clean Si(001)-(2×1) surface, band of the symmetric Si-H stretch of SiH2 bonded to C and Ge (one mode per cell) at the reacting site after the step SiH3CH3(g) → SiH2CH3* + H* (at neighbouring atoms of two dimers in one row (bare Ge and bare Ge)), 2.4 nm² per periodic cell by PBEsol (remark: the product may have lower forms) → harmonic frequency ω 2136 cm-1